Simulation summary

We ran r2SCAN+rVV10 on layered hexagonal GaN doped with 16.7 cat% B, held flat (epitaxial constraint: wurtzite-phase (0001), biaxial strain +2%, single quasirandom configuration, Ga40B8N48) (remark: not checked against measurements) and found that its energy difference from the wurtzite film, E − E_film(wurtzite) is 381.4 meV per formula unit. We ran DFT-LDA on layered hexagonal GaN doped with 16.7 cat% Sc, held flat (epitaxial constraint: wurtzite-phase (0001), biaxial strain -2%, single quasirandom configuration, Ga40Sc8N48) (remark: not checked against measurements) and found that its energy difference from the wurtzite film, E − E_film(wurtzite) is 565.8 meV per formula unit. We ran r2SCAN+rVV10 on layered hexagonal Al0.67Sc0.33N doped with 16.7 cat% Ga, held flat (epitaxial constraint: wurtzite-phase (0001), biaxial strain +2%, single quasirandom configuration, Al24Sc16Ga8N48) (remark: not checked against measurements) and found that its energy difference from the wurtzite film, E − E_film(wurtzite) is 152.8 meV per formula unit.